{"formula": "the reaction SiH3SiH* → SiH3* + SiH* on Si-terminated PtSi(011) (axes b < a < c)", "xc": "rev-vdW-DF2", "remark": "not checked against measurements", "reaction energy (each species adsorbed separately) [eV]": -0.47}
{"formula": "CH3N(CH)CH2* → CH3N(CH)CH* + H* on Al/Ir-terminated IrAl(110)", "xc": "harmonic transition-state theory on r2SCAN+rVV10//rev-vdW-DF2", "remark": "the same calculation in rev-vdW-DF2 missed its lab check on barriers", "log10 of the forward rate constant in s⁻¹ (200 °C)": 4.4, "log10 of the forward rate constant in s⁻¹ (300 °C)": 5.9, "log10 of the forward rate constant in s⁻¹ (400 °C)": 6.9, "log10 of the backward rate constant in s⁻¹ (300 °C, per site at unit coverages)": 1.0}
{"formula": "gas-phase reaction Ir(iPr-amd)(cod) + H2 → IrH(cod) + HiPr-amd", "case": "cod: 1,5-cyclooctadiene, iPr-amd: N,N'-diisopropylacetamidinato", "xc": "r2SCAN-D4//PBE0-D3(BJ)", "remark": "not checked against measurements", "reaction enthalpy at 298 K [kJ/mol]": 166.0}
{"formula": "wurtzite GaN alloyed with Be at 4.17% of the metal sites and O at 4.17% of the non-metal sites", "case": "σ = 0, monodomain, single SQS configuration, Ga46Be2N46O2", "xc": "r2SCAN+rVV10", "clamped-ion piezoelectric constant e33 [C/m²]": -0.85, "internal-strain part of the piezoelectric constant e33 [C/m²]": 1.70, "clamped-ion elastic constant C33 [GPa]": 465}
{"formula": "bare W(110)", "case": "reaction [C5H4N]* + Mo(PhEt)2 → [C5H4N]Mo(PhEt)* + PhEt (Mo(PhEt)2 = bis(ethylbenzene)molybdenum) at a full inhibitor layer of pyridine (bound by pyridine → C5H4N* + ½ H2; 4.7 per nm²), less one molecule per cell,, 1.48 nm² cell, gas at 10 Pa", "xc": "transition-state theory on rev-vdW-DF2//r2SCAN+rVV10", "remark": "not checked against measurements; a spectator ligand has slipped on or left its metal; a structure isn't fully relaxed; from a constrained structure, not a true saddle; the top may be a constrained point on the way into the layer; with estimated vibrations", "log10 of the net rate per site in s⁻¹, ignoring competing reactions (150 °C)": -22.2, "log10 of the net rate per site in s⁻¹, ignoring competing reactions (250 °C)": -18.6, "log10 of the net rate per site in s⁻¹, ignoring competing reactions (350 °C)": -16.0}
{"formula": "gas-phase dissociation S(OH)(OiPr) → S(OH) + OiPr", "xc": "ωB97M-V//ωB97X-D3(BJ)", "remark": "not checked against measurements", "bond dissociation energy at 0 K [eV]": 2.82}
{"formula": "C DB backed by three Si atoms near the interface of SiO2 with the polar faces of 4H-SiC, interface model 4", "case": "0.8 Å into the 4H-SiC from interface 2, the C face, (000-1), of 4H-SiC against SiO2, total charge 0, reaction: C• + H2 → C-H + H", "xc": "hybrid DFT (HSE06)", "remark": "one path at one site in one model; the products have a lower arrangement; this method missed its lab check", "reverse barrier [eV]": 0.49}
{"formula": "HCOOH(ads) → HCOO(ads) + H(ads) on Rh(111) at a C precoverage of 4.0 nm⁻²", "case": "1.01 nm² of surface per periodic cell", "xc": "r2SCAN+rVV10//rev-vdW-DF2", "remark": "not checked against measurements; the slab's lower magnetic state isn't used", "reaction energy (each species adsorbed separately) [eV]": -0.34}
{"formula": "initially unpassivated aluminum (110) surface with oxygen adsorbed to an areal density of 1.1 atoms/nm²", "case": "simulation cell with a 0.90 nm² cross-section parallel to the surface", "xc": "r2SCAN+rVV10", "remark": "this method missed its lab check on level shifts", "work function [eV]": 4.12, "change in work function from the unmodified surface [eV]": -0.06}
{"formula": "tetragonal CaCoSi", "sg": "P4/nmm", "case": "after r2SCAN structural relaxation", "xc": "r2SCAN + Boltzmann transport with a constant mean free path", "remark": "not checked against measurements; without dispersion, so weakly bound layers or chains may lie too far apart", "transverse orbital magnetoresistance Δρ/ρ (averaged over three axes, with field times mean free path at 100 T nm) [%]": 0.43, "transverse orbital magnetoresistance Δρ/ρ (averaged over three axes, with field times mean free path at 1000 T nm) [%]": 15, "longitudinal orbital magnetoresistance Δρ/ρ (averaged over three axes, with field times mean free path at 100 T nm) [%]": 0.12, "longitudinal orbital magnetoresistance Δρ/ρ (averaged over three axes, with field times mean free path at 1000 T nm) [%]": 4.2}
{"formula": "Re", "sg": "P63/mmc", "case": "slip by 1/3[1-100] on (0001)", "xc": "DFT (r2SCAN)", "slip vector length [Å]": 1.593}
{"formula": "orthorhombic rhodium silicide", "sg": "Pnma", "case": "free-standing 1.06 nm diameter [010] nanowire, 20 atoms/cell, cell formula Rh10Si10", "xc": "RPBE on rescaled r2SCAN geometries", "remark": "partly reconstructed from the ideal cut", "density of states at the Fermi level [states/(eV atom)]": 0.695}
{"formula": "gas-phase reaction RuH2(PF3)2⁻ → RuH(PF3)2⁻ + H", "xc": "ωB97M-V//ωB97X-D3(BJ)", "remark": "not checked against measurements", "dissociation energy at 0 K [eV]": 2.83}
{"formula": "diffusion of the Al interstitial or interstitialcy along the Σ19 (331)[1-10] symmetric tilt grain boundary in diamond-cubic Si", "case": "q = +1 e", "xc": "DD-PBE0", "remark": "not checked against measurements; no finite-size charge correction; not relaxed in its magnetic state", "migration barrier in the easiest direction minus the bulk's [eV]": -0.52}
{"formula": "perovskite SrTiO3 with 3 Sr replaced by Ba in a supercell of 4 formula units", "case": "lowest arrangement found, (110) film at -2% biaxial strain, space group Pmm2, pseudocubic axes a ≤ b, single domain at 0 K and fixed strain", "xc": "DFT-LDA", "remark": "the same calculation in r2SCAN+rVV10 missed its lab check; for one orientation of the dopants; the cell is polar, so this may be a frozen ferroelectric's response; omits the quantum motion that keeps real SrTiO3 non-polar", "mean static permittivity": 101, "static permittivity normal to the film": 87.9, "static permittivity along a": 94.7, "static permittivity along b": 94.7, "static permittivity along c": 113}
{"formula": "HfSi2", "sg": "Cmcm", "case": "jump of one host Si atom into a neighboring Si vacancy, 3.4 Å jump with fractional vector 0, -0.2, -0.5, from the 4c Si site whose nearest neighbor is Si at 2.58 Å to the 4c Si site whose nearest neighbor is Si at 2.39 Å", "xc": "DFT (PBEsol)", "remark": "not checked against measurements", "energy barrier [eV]": 1.83, "energy barrier of the reverse jump [eV]": 1.23}
{"formula": "amorphous In-Ga-Zn-O (In:Ga:Zn = 1:4:1)", "case": "Ga atom (bonded to 4 O; 3.52 Å from the defect) at an O vacancy (charge +2; the missing O was bonded to 3 Ga; nearest metals Ga at 2.0 Å, Ga at 2.1 Å, Ga at 2.2 Å, Ga at 2.9 Å and Ga at 3.5 Å)", "xc": "DFT (r2SCAN)", "remark": "such values missed their lab check; a learned potential made the glass; includes a lasting rearrangement of the glass", "quadrupole coupling C_Q of ⁷¹Ga [MHz]": 15.1, "field-gradient asymmetry η": 0.84}
{"formula": "AlF3 on Mo(111)", "xc": "rev-vdW-DF2", "zero-point energy change on adsorption [eV]": 0.01, "net Bader charge on the adsorbate [e]": -0.58, "work function change on adsorption (one adsorbate per 1.2 nm²) [eV]": 0.39, "highest harmonic wavenumber of the adsorbate [cm-1]": 589}
{"formula": "a bilayer of α-In2Se3-type In2S3 (fourfold side up) on α-In2Se3-type In2S3 (fourfold side down) sliding from AbBcA BaCcB to AbBcA CbAaC stacking", "case": "sites lettered from the bottom, anions in capitals", "xc": "r2SCAN+rVV10", "remark": "this method missed its lab check; a layer's own planes slip at some shifts, so it may keep its form only by symmetry", "width of a shear domain wall (Frenkel-Kontorova model) [nm]": 3.57}
{"formula": "a-SiO2 with a surface OH coverage of 4.1 per nm²", "case": "reaction WCl5 → WCl4* + Cl*, 10 Pa gas pressure, 1.45 nm² cell", "xc": "transition-state theory on r2SCAN+rVV10", "remark": "this method missed its lab check on sticking probabilities; one patch of a glass that a learned potential made; the slab has a lower form; with estimated vibrations", "log10 of the net rate per site in s⁻¹, ignoring competing reactions (150 °C)": -23.4, "log10 of the net rate per site in s⁻¹, ignoring competing reactions (250 °C)": -19.0, "log10 of the net rate per site in s⁻¹, ignoring competing reactions (350 °C)": -16.0, "log10 of the net rate per site in s⁻¹, ignoring competing reactions (450 °C)": -13.8}
{"formula": "Cu80P20 in the amorphous state", "case": "generated by melt quenching", "xc": "DFT (PBEsol)", "remark": "a learned potential made the glass", "shortest distance from P to the nearest P [Å]": 2.80, "shortest distance from P to the nearest Cu [Å]": 2.19, "shortest distance from Cu to the nearest Cu [Å]": 2.33}
{"formula": "wurtzite GaN with 20.8% B on the cation sublattice", "case": "fully relaxed Ga38B10N48 supercell, one special quasi-random structure", "xc": "r2SCAN+rVV10", "density [g/cm³]": 5.896, "effective polar phonon frequency (perpendicular to c) [cm-1]": 600, "effective polar phonon frequency (along c) [cm-1]": 525}
{"formula": "gaseous TiF2(NMe2)", "case": "name: (dimethylamido)difluorotitanium", "xc": "CCSD(T)//ωB97X-D3(BJ)", "remark": "not checked against measurements", "adiabatic ionization energy [eV]": 7.41, "vertical electron affinity [eV]": 0.45}
{"formula": "free-standing (101) slab of polar orthorhombic (Pca21) HfO2 with 8 cation layers", "case": "polar axis c, with 1 × (O²⁻ added on the positive face and O²⁻ taken off on the negative face) per 36 Å² cell", "xc": "r2SCAN+rVV10", "remark": "not checked against measurements", "polar displacement in the film's middle as a share of the bulk's (along the bulk's direction) [%]": 185, "polar displacement of the cations relative to the anions in the film's middle (in-plane magnitude) [Å]": 0.341, "polar displacement of the cations relative to the anions in the film's middle (toward the positive face) [Å]": 0.408}